Crystal & Case & Functional & Remark & Result \\
\hline
free-standing (112) slab of tetragonal (P42/nmc) ZrO$_{2}$ with 8 cation layers & indexed in a 3.6 × 3.6 × 5.2 Å basis, double-sided replacement of oxygen with NH, 1 per side per 37 Å² cell & r2SCAN+rVV10 & not checked against measurements & Δd_2,3/d$_{bulk}$ (cation layers counted from the surface, average of both surfaces) 4.5 %; Δd_3,4/d$_{bulk}$ (cation layers counted from the surface, average of both surfaces) 1.1 %; Δd_4,5/d$_{bulk}$ (cation layers counted from the surface, average of both surfaces) -1.0 % \\
Nb_6 on bare Si(100)-p(2×2) with tilted (buckled) dimers & best structure from the search, no reaction with the substrate & HSE06+D3(BJ)//r2SCAN+rVV10 & the same calculation in r2SCAN+rVV10 missed its lab check; an atom lies within the surface; the intact adatom is only metastable; rests on an intact structure that is metastable against reacting with the surface; the flat form isn't level & cluster binding energy per atom vs. separated adatoms on the surface (positive = bound) 0.71 eV \\
a 6-atom Rh cluster on α-cristobalite SiO2(101) with 2.4 OSiMe3 and 2.4 OH per nm² & lowest form found, unreacted with the surface & rev-vdW-DF2 & the same calculation in r2SCAN+rVV10 missed its lab check; may include a change of the surface itself; an atom lies within the surface; rests on an intact structure that is metastable against reacting with the surface; a cluster reacted with the surface in this method; the flat form isn't level & fragmentation energy into adsorbed clusters of 3 and 3 atoms 4.00 eV \\
SiBr$_{3}$Cl* dissociation to SiBr$_{2}$Cl* + Br* over Si-terminated HfSi(210) (lattice constants b < c < a) & - & RPBE//rev-vdW-DF2 & not checked against measurements & reaction energy E$_{rxn}$, non-interacting separate adsorbates -2.09 eV \\
CH$_{3}$CH(CH$_{3}$)OH* → CH$_{3}$CH(CH$_{2}$)OH* + H* on EtCp-precovered Ir(111) (1.9 EtCp/nm²) & supercell area of 1.61 nm² & rev-vdW-DF2 & this method missed its lab check on clean surfaces' barriers; it binds differently on the clean surface; the clean surface's cell may differ in width & TS energy shift, covered minus clean surface, gas-referenced 0.34 eV \\
MoF$_{6}$* → MoF$_{5}$* + F* on I-precovered, Si-terminated tetragonal MoSi$_{2}$(112) (4.8 I/nm²) & supercell area of 1.24 nm² & r2SCAN+rVV10//rev-vdW-DF2 & the same calculation in rev-vdW-DF2 missed its lab check on clean surfaces' barriers; the surface itself rearranges; the layer rearranges into a higher form than its reference, and a lower one may exist; the clean surface's value is doubtful & TS energy shift, covered minus clean surface, gas-referenced 1.24 eV \\
otherwise clean Si(001)-(2×1) with a Ge top layer & reaction SiH2CH3* → SiH(CH3)* + H* (decomposition of an adsorbed fragment; the group's H moves to a surface Ge atom that is three or more bonds from its site, and its Si atom bonds to a surface Ge atom that is two bonds from its site) at the two atoms of one dimer (Ge-SiH2CH3 and Ge-H), 2.36 nm² supercell & RPBE//r2SCAN+rVV10 & not checked against measurements; the reference surface relaxed to a lower form & best-site reaction energy to the product, among the sites sampled -0.13 eV \\
amorphous phase of In-Ga-Zn-O with 3:1:2 cation stoichiometry & O atom (bonded to 4 In; 3.81 Å from the defect) at an O vacancy (charge +2; the missing O was bonded to 1 In, 2 Ga and 1 Zn; nearest metals Zn at 2.2 Å, Ga at 2.3 Å, Ga at 2.4 Å, In at 2.5 Å and Zn at 3.4 Å) & HSE06 on r2SCAN geometries & such values missed their lab check; a learned potential made the glass & ¹⁷O quadrupole coupling C_Q (eQV_zz/h) -2.31 MHz \\
wurtzite polymorph of ZnO with S substituting for 8.33 of every 100 anions & no external stress, supercell composition Zn$_{48}$O$_{44}$S$_{4}$ & r2SCAN+rVV10 & - & mean Z*$_{⊥}$(Zn), perpendicular to c 2.09 e; mean BEC of Zn along c 2.16 e; mean Z*$_{⊥}$(O), perpendicular to c -2.14 e; mean BEC of O along c -2.19 e; mean Z*$_{⊥}$(S), perpendicular to c -1.49 e; mean BEC of S along c -1.86 e \\
gas-phase conversion of Ta(CH$_{3}$O)Cl$_{4}$ to Ta(CH$_{3}$O)$_{2}$Cl$_{3}$ via protonolysis by CH$_{3}$OH with release of HCl & - & CCSD(T)//ωB97X-D3(BJ) & the same calculation in ωB97M-V missed its lab check on activation energies; its basis overbinds saddles with such heavy atoms, so the barrier is probably too low & 298 K activation enthalpy for the singlet channel measured from the separated-reactant asymptote -17.9 kJ/mol \\
4H-SiC & defect pair of the oxygen interstitial and silicon-site magnesium, 4H polytype, charge -2, on the Si site with 4 C at 1.88 to 1.89 Å and the C site with 4 Si at 1.88 to 1.90 Å, atom: Mg with 1 O at 1.89 Å and 4 C at 2.06 to 2.18 Å, part of the defect & PBEsol ΔSCF on r2SCAN geometries & such values missed their lab check, which had only other elements; the frozen core may make Mg's shifts 10 to 20% too large & Mg 2p BE shift referenced to the magnesium-on-silicon defect with charge -2 0.23 eV \\
Nb at the Σ13 symmetric tilt grain boundary of hcp Ru with boundary plane (31$\bar{4}$0) and tilt axis [0001] & replacing the least crowded ruthenium atom, one solute atom for every 0.83 nm² & r2SCAN meta-GGA & this method missed its lab check & solute segregation energy, referenced to a substitutional site in bulk Ru (negative values favour segregation) -1.01 eV \\
SiO$_{2}$ film on the Si(110) substrate & O atom (bonded to 1 Si at 1.60 Å and 1 P at 1.61 Å with an angle of 146°; bonded to the added P; 2.9 Å into the amorphous SiO2 from the interface) at a Si dangling bond (backed by three O) with P in place of the Si (charge 0; 4.3 Å into the amorphous SiO2 from the interface) in a stack & HSE06 ΔSCF & atoms' shifts narrowly missed their lab check; one small model of the interface & defect-induced shift in the O 1s binding energy of the same atom -0.01 eV \\
one titanium atom incorporated on the nickel sublattice of NiAl at 1.4 Å below the aluminum-terminated (100) face & - & rev-vdW-DF2 & this method missed its lab check on pure metals; the clean slab may be magnetic; metastable, as a structure with a displaced host atom lies lower & incorporation energy of Ti in place of Ni with respect to crystalline Ti and ferromagnetic crystalline Ni 1.21 eV \\
near-interface Ge dangling bond backed by three Ge, Al$_{2}$O$_{3}$ on Ge(001) & 0.7 Å into the Ge from interface 1, the upper (001) face of Ge against Al2O3, total charge 0, reaction: Ge-H + H′2 → Ge-H′ + HH′ & RPBE + transition-state theory with a kT/h prefactor & one path at one site in one model; an end point may not be fully relaxed; more than one step, with one saddle converged; HSE06 and r2SCAN have different tops; not checked against measurements & log10 of the reverse-reaction rate per second with zero-point vibrational energy correction, 125 °C 3.3; log10 of the reverse-reaction rate per second with zero-point vibrational energy correction, 400 °C 7.5 \\
Si$_{2}$H$_{6}$* + F* ⟶ SiH$_{3}$SiH$_{2}$* + HF* over the Si-terminated C54-phase TiSi$_{2}$(111) slab precovered with 15.4 F atoms per nm² & supercell area of 1.36 nm² & rev-vdW-DF2 & this method missed its lab check on clean surfaces' barriers; the surface itself rearranges; the layer rearranges into a lower form than its reference; it may split as it lands; an adsorbed state may be short-lived; the layer has a lower arrangement that the search missed; may include a further rebuilding of the surface & E$_{a}$ relative to separately adsorbed reactants 2.20 eV \\